Computed values

hydroxylated monoclinic HfO2(-111), with 2.3 terminal OH and 2.3 bridging OH per nm², surface Hf atom (bonded to 6 O, and to I of the adsorbate; 1.9 Å below the adsorbate-free surface's top heavy atom) beside intact adsorbed HI, coverage 0.76 per nm²
functional: r2SCAN ΔSCF on r2SCAN+rVV10 geometries
remark: its lab check passed, but had no case like this; at best metastable, as a reacted form is lower; less sure for a transition metal in a compound
Hf 4f7/2 binding energy shift relative to the substrate peak: 0.15 eV
Hf 4f7/2 core-level shift excluding final-state screening, relative to the same line of the substrate: 0.14 eV
final-state contribution to the Hf 4f7/2 core-level shift relative to the substrate peak: 0.01 eV